gas-phase dissociative ionization e⁻ + C5F12 → n-C3F7⁺ + C2F5 + 2 e⁻, parent molecule: perfluoropentane
functional: ωB97M-V//ωB97X-D3(BJ)
thermochemical threshold at 0 K: 12.75 eV

the gas-phase dissociative electron attachment e⁻ + InMe2(NSi2H6) → InMe2 + NSi2H6⁻
functional: ωB97M-V//ωB97X-D3(BJ)
remark: not checked against measurements
thermochemical threshold at 0 K: 0.73 eV

gas-phase dissociative electron attachment e⁻ + SeH(tBu) → Se(tBu) + H⁻
functional: CCSD(T)//ωB97X-D3(BJ)
remark: not checked against measurements
thermochemical threshold at 0 K: 2.52 eV

gas-phase dissociative ionization e⁻ + CoCl2(PMe3) → CoCl(PMe3)⁺ + Cl + 2 e⁻
functional: B2GP-PLYP-D3(BJ)//ωB97X-D3(BJ)
remark: not checked against measurements
thermochemical threshold at 0 K: 10.50 eV

dissociative electron attachment to gas-phase Cu(PF3) giving Cu⁻ + PF3
functional: PBE0-D3(BJ)//ωB97X-D3(BJ)
remark: not checked against measurements
thermochemical threshold at 0 K: -0.76 eV

gas-phase ion-pair formation e⁻ + MoCl4(OtBu) → MoCl4⁻ + OtBu⁺ (rearranged) + e⁻
functional: r2SCAN-D4//ωB97X-D3(BJ)
remark: not checked against measurements
thermochemical threshold at 0 K: 5.93 eV

gas-phase dissociative electron attachment e⁻ + Rh(acac)(C2H4) → Rh(C2H4) + acac⁻, acac: acetylacetonato
functional: B2GP-PLYP-D3(BJ)//ωB97X-D3(BJ)
remark: not checked against measurements
thermochemical threshold at 0 K: 0.73 eV

the gas-phase dissociative electron attachment e⁻ + MgH(OMe) → Mg(OMe) + H⁻
functional: CCSD(T)//ωB97X-D3(BJ)
remark: not checked against measurements
thermochemical threshold at 0 K: 2.25 eV

gas-phase ion-pair formation e⁻ + BH2(tBu) → BH2⁻ + tBu⁺ + e⁻
functional: B2GP-PLYP-D3(BJ)//ωB97X-D3(BJ)
remark: not checked against measurements; a ground state's spin is unsure
thermochemical threshold at 0 K: 10.54 eV

gas-phase dissociative electron attachment e⁻ + GeMe2I → GeMeI⁻ + CH3
functional: PBE0-D3(BJ)//ωB97X-D3(BJ)
remark: not checked against measurements
thermochemical threshold at 0 K: 0.49 eV

loss of F⁻ from ClF5 on gas-phase electron attachment to leave neutral ClF4
functional: r2SCAN-D4//ωB97X-D3(BJ)
remark: not checked against measurements
thermochemical threshold at 0 K: -1.57 eV

gas-phase dissociative ionization e⁻ + Ge(CH2SiMe3)Cl3 → GeCl3 + CH2SiMe3⁺ (rearranged) + 2 e⁻
functional: ωB97M-V//ωB97X-D3(BJ)
remark: not checked against measurements
thermochemical threshold at 0 K: 9.77 eV